{"formula": "Li9Pb2Zn9", "sg": "I-4", "xc": "r2SCAN meta-GGA", "E_form [eV/atom]": -0.23}